Simulation summary

PBEsol gives the rhombohedral ZnCaPH (11-20) surface (R-3m, #166) (8.0 Å thick) a surface energy of 0.82 J/m2.

PBEsol gives the monoclinic AgPd8Fe2 (100) surface (C2/m, #12) (19.8 Å thick) an average nearest-neighbor distance ⟨d_NN⟩ of 2.595 Å, a distance between the top and bottom atomic planes of the slab of 18.59 Å and a minimum interatomic distance of 2.436 Å.

r2SCAN+SOC predicts that Ga_B in tetragonal Ir2BaBP (I4mm, #107) (1 in every 5 substituted) has an electronic DOS in a window of about ±0.4 eV centered on the Fermi energy of 0.268 states/eV per atom.

GAM predicts that monoclinic InAlV16 (C2/m, #12) has a mean atomic volume of 14.1 A^3/atom.